Calculations on triclinic ScGaN₂ [P1] with PBEsol yield a mean electronic relative permittivity of 6.553 and a long-wavelength refractive index (mean over directions) of 2.560.
Calculations on monoclinic Sr₂P₂O₇ (strontium pyrophosphate) [C2/m] with LDA yield a mean electronic relative permittivity of 2.717 and a long-wavelength refractive index (mean over directions) of 1.648.
With HLE16, we obtain for Cs2BaCl4 [I4/mmm] a mean electronic relative permittivity of 1.996, a long-wavelength refractive index (mean over directions) of 1.413 and a birefringence (extraordinary less ordinary index) of 0.025.
Calculations on monoclinic Rb₆Cl₂I₃Br [C2] with PBEsol yield a mean electronic relative permittivity of 2.689 and a long-wavelength refractive index (mean over directions) of 1.640.
With PBEsol, we obtain for monoclinic Ca₂MgAsClI₂ [Pm] (remark: doubtful) a mean electronic relative permittivity of 4.295 and a long-wavelength refractive index (mean over directions) of 2.072.
Calculations on monoclinic HgWO₄ (mercury tungstate) [C2/c] with r2SCAN yield a mean electronic relative permittivity of 4.710 and a long-wavelength refractive index (mean over directions) of 2.170.
With r2SCAN+D3(BJ), we obtain for tetragonal LaCu₂BiO₂Se₂ [P4mm] (remark: doubtful) a mean electronic relative permittivity of 9.946 and a long-wavelength refractive index (mean over directions) of 3.154.
With PBEsol, we obtain for rhombohedral LiAgTa₂S₆ [R3] (remark: doubtful) a mean electronic relative permittivity of 19.06 and a long-wavelength refractive index (mean over directions) of 4.365.
Calculations on monoclinic GaTaO₄ (gallium tantalate) [C2/m] with r2SCAN+D3(BJ) yield a mean electronic relative permittivity of 3.948 and a long-wavelength refractive index (mean over directions) of 1.987.
Calculations on monoclinic CsNaGe₂H₆ [Pm] with r2SCAN+D3(BJ) yield a mean electronic relative permittivity of 3.106 and a long-wavelength refractive index (mean over directions) of 1.762.
With EV93, we obtain for monoclinic CsRbH₂Te₂ [Pm] a mean electronic relative permittivity of 3.069 and a long-wavelength refractive index (mean over directions) of 1.752.
Calculations on trigonal Na₂ZrF₆ (sodium hexafluorozirconate) [P3̄1m] with PBEsol yield a mean electronic relative permittivity of 2.104, a long-wavelength refractive index (mean over directions) of 1.451 and a birefringence (extraordinary less ordinary index) of 0.007.